{"formula": "the gas-phase oxidative addition Ru(chd)(CO)2 + SiH4 → RuH(SiH3)(chd)(CO)2", "case": "chd: 1,3-cyclohexadiene", "xc": "r²SCAN-D4//ωB97X-D3(BJ)", "remark": "the same calculation in ωB97M-V missed its lab check on transition metals' reaction enthalpies; the bond is only partly broken in the product", "reaction enthalpy ΔHr (298 K) [kJ mol⁻¹]": -104.1}
{"formula": "gas-phase silylation reaction AlCl3 + Si2H6 → Al(SiH3)Cl2 + SiH3Cl", "xc": "r²SCAN-D4//ωB97X-D3(BJ)", "remark": "not checked against measurements", "reaction enthalpy ΔHr (298 K) [kJ mol⁻¹]": 56.2}
{"formula": "gas-phase reaction In(acac)3 + NH3 → In(NH2)(acac)2 + Hacac", "case": "acac: acetylacetonato", "xc": "PBE0-D3(BJ)", "remark": "not checked against measurements", "ΔrH(298 K) [kJ mol⁻¹]": 95.7, "ΔrS(298 K, 1 bar) [J/(mol K)]": 66}
{"formula": "gas-phase reaction Al(NHtBu)3 → Al(NH2)(NHtBu)2 + Me2C=CH2", "xc": "r²SCAN-D4//PBE0-D3(BJ)", "remark": "not checked against measurements", "ΔrH(298 K) [kJ mol⁻¹]": 53.7}